Simulation summary

amorphous ternary oxide containing indium and zinc in a mole ratio of 1 to 5, Zn atom (bonded to 4 O; 2.98 Å from the defect) at interstitial H (charge +1; as a hydroxyl; nearest metals Zn at 2.4 Å, Zn at 2.5 Å, Zn at 2.6 Å, Zn at 2.6 Å and Zn at 2.7 Å); HSE06 on r²SCAN geometries (remark: such values missed their lab check; a learned potential made the glass; includes a lasting rearrangement of the glass); electric quadrupole interaction constant C_Q(⁶⁷Zn): -14.7 MHz